First-principles data

compound  space group  case  method  thermoelectric power from the band structure alone for 10¹⁹ holes/cm³ at 300 K [uV/K]  hole inertial (conductivity) effective mass at 300 K for p = 10¹⁹ cm⁻³ [m0]  complexity factor at 300 K under 10¹⁹ cm⁻³ hole doping  power factor S²σ at optimal hole doping at 300 K for a relaxation time of 10 fs [μW/(cm K²)]  p-type PF_max (best axis, 300 K, τ = 10 fs) [μW/(cm K²)]  p-type power factor anisotropy at 300 K (best-axis peak over worst-axis value at the same doping)
Y2TeSe2  Immm  temperature: 300, bands: hse06, doping: 19  Boltzmann transport at a constant relaxation time (r2SCAN's bands fitted to HSE06's, with spin-orbit coupling)  219  0.43  1.3  11.5  18.9  4.4
Sn3InRbGe2  Cmc2_1  temperature: 300, bands: hse06, doping: 19  Boltzmann transport at a constant relaxation time (r2SCAN's bands fitted to HSE06's, with spin-orbit coupling)  200  0.18  3.9  6.6  16.8  82.0
Sc2CO  R-3m  temperature: 300, bands: hse06, doping: 19  Boltzmann transport at a constant relaxation time (r2SCAN's bands fitted to HSE06's, with spin-orbit coupling)  311  0.68  2.1  7.4  8.1  1.4
AlGaZnGeN4  Pc  temperature: 300, bands: hse06, doping: 19  Boltzmann transport at a constant relaxation time (r2SCAN's bands fitted to HSE06's, with spin-orbit coupling)  444  1.82  2.3  15.3  17.2  1.3
AlGa12InN14  Pmm2  temperature: 300, bands: hse06, doping: 19  Boltzmann transport at a constant relaxation time (r2SCAN's bands fitted to HSE06's, with spin-orbit coupling)  263  0.79  0.9  3.0  7.4  646.2